Simulation summary

With HSE06+D3, we obtain for xenon (Xe) (Fm$\bar{3}$m) (starting from the R$\bar{3}$m structure) an energy relative to fcc of 0.00 meV atom⁻¹.